According to PET-MAD-S 1.6 (machine-learned potential), cubic Mg2SiO4 (Fd-3m) (-1.6% biaxial strain parallel to (001)) has a direction-averaged lattice contribution to the thermal conductivity at 300 K of 36.49 W/m·K, a lattice thermal conductivity perpendicular to the c axis at 300 K of 38.04 W/m·K, a c-axis lattice thermal conductivity at 300 K of 33.38 W/m·K and an isotopically pure lattice thermal conductivity κ_pure at 300 K, averaged over x, y and z of 37.66 W/m·K. Experiment gives unstrained Mg2SiO4 (forsterite, Pnma) a thermal conductivity of 3.3 W/(m K) (ceramic), a thermal conductivity of 5.12 W/(m K) (average over directions) and a thermal conductivity of 5.13 W/(m K) (295 K). At the PET-OMat-S (machine-learned potential) level, trigonal Ga2InN3 (P3m1) shows a direction-averaged lattice contribution to the thermal conductivity at 300 K of 67.06 W/m·K, a lattice thermal conductivity perpendicular to the c axis at 300 K of 74.10 W/m·K, a c-axis lattice thermal conductivity at 300 K of 52.97 W/m·K and an isotopically pure lattice thermal conductivity κ_pure at 300 K, averaged over x, y and z of 73.51 W/m·K.